Q: What does r²SCAN give for FePdCu2 intermetallic (P4mm, tetragonal) (under uniaxial strain of -1% in the [100] direction)?
A: The volume is 13 A^3/atom.

Task: estimate the vdW-DF-cx result for RhPdCuAl intermetallic (F-43m, cubic) (+3% equibiaxial strain in (111)).
Answer: volume 14 A^3/atom

Q: What does WC give for lanthanum ruthenium phosphide (LaRuP) (P6_3/mmc, hexagonal)?
A: The volume is 20 A^3/atom.

Q: What does LAK give for TiPtAu2 (P4/mmm) (remark: doubtful: it relaxed to a cell whose proportions differ from the given one's by over 8%)?
A: The volume is 18 A^3/atom.

Q: What does HSE give for barium copper oxide (Ba2CuO3) (Immm, orthorhombic)?
A: The volume is 17 A^3/atom.

Task: estimate the r2SCAN+rVV10 result for L10 NiPd.
Answer: volume 13 A^3/atom

Q: What does mBEEF give for Na3TeF (Pm-3m) (-2.4% biaxial strain in the (001) plane)?
A: The volume is 19 A^3/atom.

Task: estimate the r²SCAN result for yttrium gallium selenide (Y3GaSe2) (Immm, orthorhombic).
Answer: volume 25 A^3/atom